DFT results

Formula	Space group	Case	Functional	Result
Co2MgO3	P4/mmm, no. 123	-	r2SCAN+U	theoretical band gap 2.79 eV
Ca2MnRuO6	P21/c	(11-1) surface	r2SCAN	surface energy 1.45 J/m²